ZrCdTlKS4 (No. 23) by HSE06 => computed band gap 3.4 eV